DFT results

Calculations on a C atom (in a molecule with no bond to the surface; bonded to 3 H and C) of intact adsorbed BuSH on amorphous SiO2 with a surface OH density of 4.1 nm⁻² (surface coverage 0.69 nm⁻²) with r2SCAN+rVV10 (remark: one small patch, and a learned potential made the glass; the surface is metastable, as it has a lower form) yield a d_C-H of 1.09 Å, a bonded C–C distance of 1.52 Å and a height h above the top non-H atom of the adsorbate-free slab of -1.6 Å.

With r2SCAN+rVV10, we obtain for a C atom (bonded to H and 2 C) of intact adsorbed HfCp2Me2 on adsorbate-free Mo(110) (surface coverage 0.89 nm⁻²) (remark: partly dissociated, with a bond stretched by over 18%; at best metastable, as a reacted form is lower) a d_C-H of 1.08 Å, a min. C-C bond distance of 1.39 Å, a largest bond length d(C–C) of 1.42 Å and a height h above the top non-H atom of the adsorbate-free slab of 3.4 Å.

Calculations on a C atom (in C2H5Ga; bonded to 3 H and C) of reacted GaEt3 (split into C2H5Ga (on Al and Ru) and 2 × C2H5 (on Ru)) on bare RuAl(110) (coverage 1.00 per nm²) with r2SCAN+rVV10 (remark: other products may be lower) yield a d_C-H of 1.09 Å, a bonded C–C distance of 1.53 Å and a height h above the top non-H atom of the adsorbate-free slab of 4.4 Å.

With r2SCAN+rVV10, we obtain for a C atom (in C4H10Ga; bonded to 3 H and C; one of 2 alike) of reacted GaEt3 (split into C4H10FGa (with F from the slab, with no bond to the surface) and C2H5 (on Si)) on Si(100)-(2×1), with one F on each dimer atom (coverage 0.85 per nm²) (remark: other products may be lower) a d_C-H of 1.09 Å, a bonded C–C distance of 1.53 Å and a height h above the top non-H atom of the adsorbate-free slab of 2.3 Å.